Computed values

When BaSrAu3 [Cmcm] is calculated with r²SCAN, the ΔEf is -0.82 eV/atom.
We ran r²SCAN on Bi2ScTiZr2 [No. 107] and found that its ΔEf is -0.41 eV/atom.